{"compound": "an isolated pair of neutral Os and Hg atoms", "system": "lowest electronic state found, relative to the separate atoms", "method": "scalar-relativistic PBE0", "remark": "not checked against measurements", "interaction energy (0.45 Å apart) [eV]": 7967.3, "interaction energy (0.5 Å apart) [eV]": 5534.8, "interaction energy (0.6 Å apart) [eV]": 2850.9, "interaction energy (0.7 Å apart) [eV]": 1585.4, "interaction energy (0.8 Å apart) [eV]": 920.2, "interaction energy (0.9 Å apart) [eV]": 551.4}
{"compound": "single gas-phase pair of neutral Lu and Pb atoms", "system": "lowest electronic state found, relative to the separate atoms", "method": "scalar-relativistic PBE0", "remark": "not checked against measurements", "interaction energy (1 Å apart) [eV]": 329.6, "interaction energy (1.1 Å apart) [eV]": 211.6}
{"compound": "single gas-phase pair of neutral La and Pb atoms", "system": "lowest electronic state found, relative to the separate atoms", "method": "scalar-relativistic MP2", "remark": "not checked against measurements", "interaction energy (0.45 Å apart) [eV]": 6775.4, "interaction energy (0.5 Å apart) [eV]": 4925.6, "interaction energy (0.6 Å apart) [eV]": 2715.9, "interaction energy (0.7 Å apart) [eV]": 1574.1, "interaction energy (0.9 Å apart) [eV]": 605.6, "interaction energy (1 Å apart) [eV]": 386.6}